formula; space group; theory; electron effective mass [mₑ]
C6H22N2O6P2; No. 14; r2SCAN+rVV10; 2.50